DFT results

| crystal | space group | functional | result |
|---|---|---|---|
| Fe1 In1 O6 Pt1 | #102 | r²SCAN+U | shortest Pt–O distance 1.91 Å; shortest Fe–O distance 1.98 Å; shortest In–O distance 2.09 Å |
| Mg6 Sc5 Zr1 | #65 | r2SCAN | zirconium electric field gradient (V$_{zz}$) -1.13 ×10²¹ V/m²; Zr quadrupolar asymmetry parameter η$_{Q}$ 0.76; unsigned quadrupole coupling constant (QCC) of Zr 4.79 MHz; highest Zr NQR frequency 1.32 MHz |